Calculated properties

Crystal  Space group  Functional  Shear modulus μ [GPa]  Young's modulus (Y) [GPa]  Poisson's ratio  Crystallographic density Dx [g/cm3]  Modulus of hydrostatic compression [GPa]  Elastic anisotropy (universal index)
Sc4Pt7Ga6  Im-3m, no. 229  r²SCAN  88.8  225  0.27  11.7  160  0.00
Y4BiAs2Te  P2/m, no. 10  r2SCAN+rVV10  48.0  118  0.23  6.45  73.8  0.82
Ta5Mn4Fe  P4/mmm, no. 123  r²SCAN  118  305  0.29  13.9  246  0.35
NdRhSn  P-62m, no. 189  r²SCAN  33.3  90.6  0.36  9.11  108  0.61